Computed values

Hf₂VPtSi₄ (Pm, no. 6), under uniaxial strain of +2% in the [100] direction, other dimensions fixed by PBEsol => density of states within about 0.2 eV of the Fermi level 0.482 states/eV per atom